{"compound": "O-deficient site (V_O) with added H close to the a-ZrO2/a-Al2O3 interface", "system": "depth in a-ZrO2 = 5.4 Å, relative to interface 1", "method": "TASK", "remark": "one site in one model; a metastable level in HSE06; the glass itself may hold the carrier; includes a wider rearrangement of the stack; its depth differs with its charge; the same calculation in HSE06 missed its lab check", "transition level above valence band of amorphous ZrO2 (+1/0) [eV]": 4.09, "transition level above valence band of amorphous ZrO2 (0/-1) [eV]": 3.83}
{"compound": "an O vacancy with added 2 H near the interface of amorphous ZrO2 on amorphous SiO2", "system": "0.3 Å into the amorphous ZrO2 from interface 1", "method": "DFT-HSE06", "remark": "one site in one model; this method missed its lab check", "transition level above valence band of amorphous ZrO2 (+2/0) [eV]": 3.15}